Calculated properties

The (100) surface of HfTiCu3 in P4/nmm (9.5 Å film) was studied in DFT-LDA (remark: doubtful: it includes the strain energy of another functional's geometry), where its surface energy equals 2.71 J/m².

Within BEEF-vdW, hexagonal Sc3RuRh2Ga3(10-10) in P-62m, hexagonal (slab thickness = 18.9 Å) (remark: doubtful: it includes the strain energy of another functional's geometry) is found to have a surface energy of 1.58 J/m².

Within r²SCAN+D3(BJ)-ATM, orthorhombic BaSrCdAs2(100) in Cmc21, orthorhombic (slab thickness = 9.0 Å) is found to have a surface energy of 0.97 J/m².

Within PET-OMat-S (machine-learned potential), tetragonal CuSn4(101) in P4/nbm, tetragonal (slab thickness = 4.3 Å) is found to have a surface energy of 0.38 J/m².